When YHS (P-6m2) is calculated with r2SCAN+D4, the volume is 15.0 Å³ per atom.
When AcMg2Pd2 (P-3m1) is calculated with r²SCAN, the formation energy per atom is -0.54 eV per atom.
When Cd-doped (10^17.6 cm⁻³) InSe alloyed with 10% GaSe and grown at 650 °C with an anion share of 0.9 is calculated with our DFT code (r2SCAN) (remark: in holes, at the solubility limit), the log10 of the doping limit in cm⁻³ is 17.59.
We ran HSE06 on orthorhombic LiInF4 (No. 60) and found that its computed min. direct gap is 6.69 eV.
We ran r²SCAN on cubic NaScO2 (No. 227) and found that its net magnetic moment μ is 0.00 μB/atom.
We ran VASP (PBEsol with hybrid band edges) on Si, doped with 10^20.63 cm⁻³ B and 10^20.3 cm⁻³ P, grown at 1100 °C and found that its log10 of the p-type carrier density in 1/cm³ is 20.36, its base-10 logarithm of the compensating charge per cubic centimeter is 20.2, its log₁₀(solubility/cm⁻³) is 19.90 and its solute supersaturation Δμ is 0.432 eV.
We ran VASP (PBE+U) on Mg in Al10Ga20In6N36 and found that its defect level above the VBM is 0.2136 eV, its log₁₀ Cp is -5.32 cm³/s, its EPL is 2.31 eV and its radiative capture coefficient Cn is 0.505 10⁻¹³ cm³/s.
We ran HSE06, with the vacuum from r2SCAN+rVV10 on a (110)-oriented surface of triclinic Tl2ZnSe4 (No. 1) and found that its ionization energy I from DFT-HSE06 is 5.13 eV and its HSE06 electron affinity of the most stable surface is 3.90 eV.
We ran r2SCAN hyperfine tensor on NV⁻ in 3C-SiC with side Sn and back Ge at (+2, +2, 0)% strain and found that its carbon-13 dipolar hyperfine constant b at the C1 site is 21.1 MHz.
When monoclinic Cu2ZrTe3 (No. 12) is calculated with r2SCAN+rVV10, the formation energy per atom is -0.60 eV per atom.
We ran r2SCAN+rVV10 on monoclinic SrSnAs2 (No. 10) and found that its net magnetic moment μ is 0.00 μB/atom.
When tetragonal SrSiF6 (No. 132) is calculated with r2SCAN+U, at the ground state's structure, the estimated E_CBM − E_5d for Eu²⁺ is 1.08 eV.